DFT results

- A-type Y2O3 (P-3m1), (11-20) surface, 5.5 Å film: HSE06@PBE conduction band minimum below the vacuum level 1.41 eV; vs measured: Y2O3 (Ia-3): electron affinity 1.84 eV